Computed values

formula; case; method; remark; log10 of the forward rate coefficient in s⁻¹ at 200 °C; log10 of the forward rate coefficient in s⁻¹ at 300 °C; log10 of the forward rate coefficient in s⁻¹ at 400 °C
MoSi₂(112) surface reaction MoF₅* → MoF₄* + F* (tetragonal structure, Si-terminated slab, 16.9 at./nm² of preadsorbed Si); 1.24 nm² cell; harmonic transition-state theory on optB88-vdW//rev-vdW-DF2; "the same calculation in rev-vdW-DF2 missed its lab check on clean surfaces' barriers; the surface itself rearranges; the layer rearranges into a lower form than its reference; an adsorbed state may be short-lived; a ligand has nearly left the adsorbed molecule; the layer has a lower arrangement that the search missed; counts from the reactant's rearranged layer; no saddle, as the path falls straight to the products; may be too fast, as any rise to the separated fragments isn't counted"; 12.1; 12.1; 12.1